the reaction CF3CN(g) + e⁻ → CF2CN⁻(g) + F(g) (parent molecule: trifluoroacetonitrile) was studied in ωB97M-V//ωB97X-D3(BJ) (remark: not checked against measurements), where its 0 K thermochemical threshold energy equals 3.03 eV.

the appearance of Cl⁺ from gaseous Ti(GeH3)Cl3 under electron impact (co-products: Ti(GeH3)Cl2 + 2 e⁻) was studied in B2GP-PLYP-D3(BJ)//ωB97X-D3(BJ) (remark: not checked against measurements), where its 0 K thermochemical threshold energy equals 17.30 eV.

Within ωB97M-V//ωB97X-D3(BJ), the gas-phase ion-pair formation e⁻ + hmds → (CH3)2SiNSi(CH3)3⁺ + CH3⁻ + e⁻ (parent molecule: bis(trimethylsilyl)aminyl radical) (remark: not checked against measurements) is found to have a 0 K thermochemical threshold energy of 9.31 eV.

Within ωB97M-V//ωB97X-D3(BJ), the gas-phase dissociative electron attachment e⁻ + Mo(PhEt)(CO)2 → Mo(CO)2⁻ + PhEt (PhEt: ethylbenzene) (remark: not checked against measurements) is found to have a 0 K thermochemical threshold energy of 1.99 eV.

Within CCSD(T)//ωB97X-D3(BJ), e + NHBr2 → Br + NHBr+ + 2e (dissociative ionization, gas phase) (remark: not checked against measurements; a ground state's spin is unsure) is found to have a 0 K thermochemical threshold energy of 11.83 eV.

Within ωB97M-V//ωB97X-D3(BJ), the gas-phase ion-pair dissociation e⁻ + AgCl(CO) → Ag(CO)⁺ + Cl⁻ + e⁻ (remark: not checked against measurements) is found to have a 0 K thermochemical threshold energy of 7.00 eV.

the loss of Cl⁻ from NCl2 on gas-phase electron attachment to leave neutral NCl was studied in B2GP-PLYP-D3(BJ)//ωB97X-D3(BJ) (remark: not checked against measurements), where its 0 K thermochemical threshold energy equals -1.68 eV.

Within r2SCAN-D4//ωB97X-D3(BJ), the appearance of H⁺ from gaseous SiH2FBr under electron impact (co-products: SiHFBr + 2 e⁻) (remark: not checked against measurements) is found to have a 0 K thermochemical threshold energy of 17.33 eV.

the gas-phase dissociative ionization e⁻ + InH3(PMe3) → InH2(PMe3)⁺ + H + 2 e⁻ was studied in B2GP-PLYP-D3(BJ)//ωB97X-D3(BJ) (remark: not checked against measurements), where its 0 K thermochemical threshold energy equals 8.23 eV.

e + HfClBr → Cl + HfBr+ + 2e (dissociative ionization, gas phase) was studied in PBE0-D3(BJ)//ωB97X-D3(BJ) (remark: not checked against measurements), where its 0 K thermochemical threshold energy equals 12.13 eV.

the gas-phase dissociative ionization e⁻ + SeOF → SeO + F⁺ + 2 e⁻ was studied in PBE0-D3(BJ)//ωB97X-D3(BJ) (remark: not checked against measurements), where its 0 K thermochemical threshold energy equals 20.79 eV.

Within PBE0-D3(BJ)//ωB97X-D3(BJ), the gas-phase dissociative ionization e⁻ + Cu(acac)(NCMe) → Cu(NCMe) + acac⁺ (rearranged) + 2 e⁻ (NCMe: acetonitrile, acac: acetylacetonato) (remark: not checked against measurements) is found to have a 0 K thermochemical threshold energy of 12.45 eV.